DFT results

Atomic O_ads on the (111) face of Ni (Fm-3m) (hcp-hollow O, 3-fold coordinated by terrace Ni in the middle of a terrace 12.0 Å across, non-reconstructed (557) slab with close-packed A-type edges (square microfacets), 7.3 Å of step per O atom) was studied in PBEsol (remark: converged only to about 0.04 eV), where its change in the work function from the clean surface's equals 0.09 eV.
The In solute atom at the (111) surface of Pd (Fm-3m) (substitutional In on a first-layer Pd site at the base of the {100}-microfaceted (A) step of unreconstructed (557), terrace width 13.4 Å, In spacing 8.2 Å along the step) was studied in PBEsol (remark: converged only to about 0.04 eV), where its change in the work function from the clean surface's equals -0.01 eV.
Within PBEsol, atomic H_ads on the (111) face of Cu (Fm-3m) (vicinal (332) face without reconstruction, 11.7 Å terraces separated by close-packed B ledges (triangular microfacets), one hydrogen atom per 7.6 Å of ledge, H sitting at the centre of the terrace and bonding to 2 of its Cu atoms) (remark: converged only to about 0.04 eV) is found to have a change in the work function from the clean surface's of 0.04 eV.
Within PBEsol, the Ni solute atom at the (111) surface of Rh (Fm-3m) (unreconstructed (332) vicinal face, close-packed B ledges with triangular microfacets, 12.3 Å terraces, Ni(ad) in an hcp hollow on the terrace, one per 8.0 Å of ledge) (remark: converged only to about 0.04 eV) is found to have a change in the work function from the clean surface's of -0.21 eV.